| compound | space group | theory | result |
|---|---|---|---|
| Fr$_3$Ag$_2$Br$_7$ | I4/mmm | r2SCAN+rVV10 | average Bader volume of Fr 41.9 Å³; average Bader volume of Ag 17.2 Å³; average Bader volume of Br 35.5 Å³ |
| Ca$_3$Mg$_3$Zn$_8$ | Immm | r²SCAN | average Bader volume of Ca 14.7 Å³; average Bader volume of Mg 11.4 Å³; average Bader volume of Zn 25.3 Å³ |
| Ba2V2O7 | P-1 | r²SCAN | average Bader volume of Ba 24.1 Å³; average Bader volume of V 7.4 Å³; average Bader volume of O 16.3 Å³ |
| C$_{16}$H$_{12}$N$_2$O$_3$ | P$\bar{1}$ | r2SCAN+rVV10 | average Bader volume of C 9.6 Å³; average Bader volume of H 6.1 Å³; average Bader volume of O 16.4 Å³; average Bader volume of N 14.5 Å³ |
| Ba$_7$Nb$_6$O$_{21}$ | R$\bar{3}$m | r²SCAN | average Bader volume of Ba 21.6 Å³; average Bader volume of Nb 9.5 Å³; average Bader volume of O 13.1 Å³ |
| K$_2$Si$_2$S$_5$ | C2/c | r2SCAN+rVV10 | average Bader volume of K 21.5 Å³; average Bader volume of Si 5.7 Å³; average Bader volume of S 34.8 Å³ |
| Na$_2$TlBiBr$_6$ | R3 | r2SCAN+rVV10 | average Bader volume of Na 9.6 Å³; average Bader volume of Tl 33.0 Å³; average Bader volume of Bi 22.5 Å³; average Bader volume of Br 41.5 Å³ |
| Na$_2$TlInI$_6$ | R3 | r2SCAN+rVV10 | average Bader volume of Na 10.2 Å³; average Bader volume of Tl 33.0 Å³; average Bader volume of In 17.9 Å³; average Bader volume of I 52.2 Å³ |